compound  system  theory  remark  shortest O–Al bond length [angstrom]  max. O-Al bond distance [angstrom]  length of the O-Al bond to the adsorbed species [angstrom]  H···acceptor distance of the hydrogen bond accepted from O [angstrom]
hydroxylated alpha-phase Al2O3 (0001) with 15.3 × 10¹⁴ bridging OH groups per cm²  surface O atom (bonded to 2 Al, and to Al of the adsorbate; accepting an H bond from O; level with the adsorbate-free surface's top heavy atom) beside the adsorbed product of the step O-AlMe2* + O → O-AlMe(CH2)* + OH (earlier: AlMe3 monomer binds at O-H and loses Me as CH4), coverage 0.73 per nm²  r2SCAN+rVV10  the product may have lower forms  1.80  1.89  1.77  2.25